DFT results

Crystal	Space group	Case	Method	Remark	Result
(101)-oriented Cu2AgAu3 surface	#123	10.9 Å thick film	GGA-PBEsol	-	density of states within about 0.2 eV of the Fermi energy 0.309 states/eV per atom
SnWS4	#59	-	rVV10	-	bulk modulus B 38 GPa
(100)-oriented BiYBa surface	#139	9.8 Å thick film	r²SCAN	-	E_vac − E_F 2.94 eV
(001)-oriented Sc3SeS2 surface	#71	22.2 Å thick film	r2SCAN+SOC	-	surface energy γ 1.29 J m⁻²
(11-20)-oriented ULi2N2 surface	#164	3.4 Å thick film	r²SCAN	-	magnetic moment per atom 0.40 μ_B/atom
(001)-oriented SnZnY2 surface	#11	7.9 Å thick film	GGA-PBEsol	-	E_vac − E_F 2.82 eV
Ga3In2PAs4	#8	tin replacing indium (next to 3 As and 1 P), 1 out of 6	AM05	doubtful: it includes the strain energy of another functional's geometry	energy of substitution 0.90 eV
Mn2BaC2	#139	-	GGA-PBEsol	-	magnetic moment per atom 0.38 μ_B/atom
AlCu2Ti	#99	neutral titanium vacancy (site 1 of 3), 48 atoms per supercell	GGA-PBEsol	-	density of states within about 0.4 eV of the Fermi energy 0.423 states/eV per atom
CoTiAs	#62	zirconium replacing titanium, 1 out of 8	r²SCAN	-	energy of substitution -0.08 eV
(10-11)-oriented Cu8Ag surface	#148	7.6 Å thick film	HSE06	doubtful: it includes the strain energy of another functional's geometry	surface energy γ 1.52 J m⁻²
(11-20)-oriented Sc2MgSe surface	#166	3.6 Å thick film	vdW-DF2	-	E_vac − E_F 3.74 eV
Bi2In2Ba2P	#12	-	PET-OMAD-S (machine-learned potential)	-	bulk modulus B 32 GPa
NbRb2Cl6	#225	vanadium replacing niobium, 1 out of 4	HSE06	-	net spin magnetization integrated over the cell 4 Bohr magnetons; largest single-site spin moment (m_max) 1.886 Bohr magnetons
D019 Fe3Ge	#194	-	PBEsol+DMFT	-	max. long-lived d moment (PM state) 1.322 Bohr magnetons; instantaneous d-shell moment (maximum over sites) 2.110 Bohr magnetons; quasiparticle mass enhancement factor m*/m_b 3.300
Al4NiRh5	#123	-	GGA-PBEsol	-	magnetic moment per atom 0.14 μ_B/atom